At the r2SCAN+rVV10 level, the reaction O-[C6H11]* + MoCl5 → O-MoCl4* + [C6H11]Cl* at a full inhibitor layer of 3-hexyne (bound by hexyne + H* → C6H11*; 2.8 per nm²) on OH-covered wurtzite CoO(0001) (5.7 bridging OH/nm²) as a model for the native oxide on Co (1.40 nm² cell) (remark: not checked against measurements; a higher saddle may lie on the way; an unconfirmed saddle; other bonds change too) shows a transition-state energy relative to the separated reactants of 1.60 eV.
At the optB88-vdW//r2SCAN+rVV10 level, the reaction [C6H13BO2]* + Ru(tmm)(CO)3 → [C6H13BO2]Ru(tmm)(CO)2* + CO (Ru(tmm)(CO)3 = tricarbonyl(trimethylenemethane)ruthenium) at a full inhibitor layer of pinacolborane (bound by HBpin → HBpin*; 2.2 per nm²), less one molecule per cell, on pristine (100) surface of TiN (1.78 nm² cell) (remark: not checked against measurements; from a constrained structure, not a true saddle; its electronic state is in doubt) shows a transition-state energy relative to the separated reactants of 1.44 eV and a transition-state energy relative to the adsorbed state of 2.72 eV.
At the r2SCAN+rVV10 level, the reaction CoCp2 → C10H9Co* + H* (by C-H scission; CoCp2 = bis(cyclopentadienyl)cobalt) at a full inhibitor layer of bis(dimethylamino)dimethylsilane (bound by SiMe2(NMe2)2 → SiC6H17N2* + ½ H2; 1.9 per nm²), less one molecule per cell, on bare Ru(0001) surface (1.57 nm² cell) (remark: not checked against measurements) shows a transition-state energy relative to the separated reactants of -1.13 eV, a transition-state energy relative to the adsorbed state of 0.31 eV, an E$_{TS}$(inhibited) − E$_{TS}$(uninhibited), each at its best site of 0.49 eV and a reaction energy with the products still adsorbed, referenced to the separated reactants of -2.01 eV.
According to rev-vdW-DF2//r2SCAN+rVV10, the reaction HfCl4 → HfCl3* + Cl* at a full inhibitor layer of 1-hexene (bound by BuCHCH2 → C6H11* + ½ H2; 2.7 per nm²) on bare Cu(111) surface (1.48 nm² cell) (remark: not checked against measurements; the inhibitors move aside, over an unknown barrier; the top may be a constrained point on the way into the layer) has a transition-state energy relative to the separated reactants of -0.39 eV and an E$_{TS}$(inhibited) − E$_{TS}$(uninhibited), each at its best site of 0.25 eV.
At the r2SCAN+rVV10 level, the reaction O-H* + Mn(iPr-amd)2 → O-Mn(iPr-amd)* + HiPr-amd (Mn(iPr-amd)2 = bis(N,N'-diisopropylacetamidinato)manganese) at a full inhibitor layer of (dimethylamino)trimethylsilane (bound by SiMe3(NMe2) + H* → SiC3H9* + C2H7N; 2.8 per nm²) on amorphous SiO2 with 4.1 OH per nm² (1.45 nm² cell) (remark: not checked against measurements; a higher saddle may lie on the way; one patch of a glass that a learned potential made; the slab has a lower form) shows a transition-state energy relative to the separated reactants of 2.13 eV and a transition-state energy relative to the adsorbed state of 2.98 eV.
At the optB88-vdW//r2SCAN+rVV10 level, the reaction [C8H18O3P]* + Mo(CO)6 → [C8H18O3P]Mo(CO)5* + CO at a full inhibitor layer of octylphosphonic acid (bound by OctPO3H2 → PC8H18O3* + ½ H2; 5.9 per nm²), less one molecule per cell, on bare Mo(110) surface (1.54 nm² cell) (remark: not checked against measurements; from a constrained structure, not a true saddle; the reference layer relaxed to a lower form) shows a transition-state energy relative to the separated reactants of 5.38 eV and a transition-state energy relative to the adsorbed state of 6.16 eV.
At the r2SCAN+rVV10 level, the reaction Mo(NMe2)4 → C8H23MoN4* + H* (by C-H scission; Mo(NMe2)4 = tetrakis(dimethylamido)molybdenum) at a full inhibitor layer of aniline (bound by aniline → C6H6N* + ½ H2; 2.7 per nm²) on bare W(110) (1.48 nm² cell) (remark: not checked against measurements; the inhibitors move aside, over an unknown barrier) shows a transition-state energy relative to the separated reactants of 0.20 eV, a transition-state energy relative to the adsorbed state of 1.01 eV, an E$_{TS}$(inhibited) − E$_{TS}$(uninhibited), each at its best site of 4.59 eV and a reaction energy with the products still adsorbed, referenced to the separated reactants of -0.43 eV.
At the rev-vdW-DF2//r2SCAN+rVV10 level, the reaction [C2H5O]* + Hf(NEtMe)4 → NEtMe* + [C2H5O]Hf(NEtMe)3 (Hf(NEtMe)4 = tetrakis(ethylmethylamido)hafnium) at a full inhibitor layer of ethanol (bound by EtOH + OH* → C2H5O* + H2O; 5.9 per nm²) on amorphous HfO$_2$ with 6.7 OH/nm² (1.19 nm² cell) (remark: not checked against measurements; from a constrained structure, not a true saddle; one patch of a glass that a learned potential made) shows a transition-state energy relative to the separated reactants of 2.22 eV.
According to optB88-vdW//r2SCAN+rVV10, the reaction [C8H18O3P]* + Mo(CO)6 → [C8H18O3P]Mo(CO)5* + CO at a full inhibitor layer of octylphosphonic acid (bound by OctPO3H2 + NH2* → PC8H18O3* + NH3; 4.3 per nm²), less one molecule per cell, on a-Si$_3$N$_4$ with an areal density of 4.3 per nm² for NH$_2$ and 4.3 per nm² for NH (1.16 nm² cell) (remark: not checked against measurements; its edge-sharing tetrahedra may be unusually reactive; one patch of a glass that a learned potential made; the reference layer relaxed to a lower form; the slab has a lower form) has a transition-state energy relative to the separated reactants of 1.26 eV, a transition-state energy relative to the adsorbed state of 1.93 eV, a reaction energy with the products still adsorbed, referenced to the separated reactants of 0.57 eV and an energy of the separated products relative to the separated reactants of 0.58 eV.
At the rev-vdW-DF2//r2SCAN+rVV10 level, the reaction RuCp2 → Ru(C5H5)* + C5H5* (RuCp2 = bis(cyclopentadienyl)ruthenium) on adsorbate-free amorphous Al$_2$O$_3$ (1.11 nm² cell) (remark: r2SCAN+rVV10 missed its lab check on barriers; a lower path may exist; one patch of a glass that a learned potential made) shows a transition-state energy relative to the separated reactants of 1.47 eV.
According to r2SCAN+rVV10, the reaction HfCl4 → HfCl3* + Cl* at a full inhibitor layer of pyridine (bound by pyridine → C5H4N* + ½ H2; 4.2 per nm²) on bare Pt(111) surface (1.67 nm² cell) (remark: not checked against measurements; the inhibitors move aside, over an unknown barrier) has a transition-state energy relative to the separated reactants of 0.92 eV, a transition-state energy relative to the adsorbed state of 1.52 eV, an E$_{TS}$(inhibited) − E$_{TS}$(uninhibited), each at its best site of 2.61 eV and a reaction energy with the products still adsorbed, referenced to the separated reactants of 0.92 eV.
At the RPBE//r2SCAN+rVV10 level, the reaction Hf(NMe2)4 → C8H23HfN4* + H* (by C-H scission, with the H going to the surface's N; Hf(NMe2)4 = tetrakis(dimethylamido)hafnium) on bare c-TaN(100) (distorted) (1.54 nm² cell) (remark: r2SCAN+rVV10 missed its lab check on barriers; its electronic state is in doubt; the ideal slab's distortion is peculiar to this cell) shows a transition-state energy relative to the separated reactants of 1.18 eV.